We ran optB88-vdW//rev-vdW-DF2 on the surface reaction CH₃OH_ads → CH₃O_ads + H_ads on Ir(111) with 13.6 × 10¹⁴ cm⁻² of preadsorbed F (simulation cell of 1.03 nm² in the surface plane) (remark: the same calculation in rev-vdW-DF2 missed its lab check on clean surfaces' barriers) and found that its forward barrier Ea,fwd, referenced to the adsorbed reactant is 1.76 eV, its reverse activation energy relative to the separately adsorbed products is 0.59 eV and its difference in gas-referenced transition-state energy between the covered and clean surfaces (covered − clean) is -0.29 eV.
We ran r2SCAN-D4//ωB97X-D3(BJ) on gaseous Re(O)Me (name: methyloxorhenium) and found that its vertical ionization energy is 8.22 eV.
We ran scalar-relativistic r2SCAN on an isolated pair of neutral Rb and In atoms (lowest electronic state found, spin-unrestricted) and found that its Nα − Nβ at R = 0.3 Å is 2, its Nα − Nβ at R = 0.35 Å is 2, its Nα − Nβ at R = 0.4 Å is 2, its Nα − Nβ at R = 0.45 Å is 4, its Nα − Nβ at R = 0.5 Å is 4 and its Nα − Nβ at R = 0.6 Å is 4.
When interstitial Al in scandium trialuminide (Al₃Sc) (space group Pm3̄m) is calculated with PBEsol + dilute-defect thermodynamics (remark: not checked against measurements), the effective energy of formation of the defect at low temperature, stoichiometric crystal is 3.30 eV.
We ran PBEsol on rescaled r2SCAN geometries on H at a vacancy trap on the Al sublattice of platinum dialuminide (PtAl₂) (space group Fm3̄m) (remark: not checked against measurements) and found that its common logarithm of the vacancy content per matrix atom that puts half of the H in H–vacancy complexes at 100 °C is -8.1, its common logarithm of the vacancy content per matrix atom that puts half of the H in H–vacancy complexes at 400 °C is -4.7 and its common logarithm of the vacancy content per matrix atom that puts half of the H in H–vacancy complexes at 800 °C is -3.1.
When a C dangling bond (backed by three Si) near the interface of SiO2 on the polar faces of 4H-SiC (model 4) (0.8 Å into the 4H-SiC from interface 2, the C face, (000-1), of 4H-SiC against SiO2, total charge 0, reaction: C• + H2 → C-H + H) is calculated with RPBE (remark: one path at one site in one model; the same calculation in HSE06 missed its lab check), the activation barrier in the forward direction is 0.38 eV, the back-reaction barrier, Eb,rev is 0.20 eV and the reaction energy, ΔE is 0.18 eV.
When the gas-phase dissociative electron attachment e⁻ + Ti(NEt2) → Ti⁻ + NEt2 is calculated with B2GP-PLYP-D3(BJ)//ωB97X-D3(BJ) (remark: not checked against measurements; a ground state's spin is unsure; an electronic state is unsure), the reaction threshold energy from thermochemistry at 0 K is 2.84 eV.
When a pair of neutral Ar and V atoms in vacuum (head-on impact, CM-frame energies, lowest electronic state obtained) is calculated with scalar-relativistic ωB97M-V (remark: not checked against measurements), the minimum approach distance at an energy of 1000 eV is 0.476 angstrom and the minimum approach distance at an energy of 3000 eV is 0.3141 angstrom.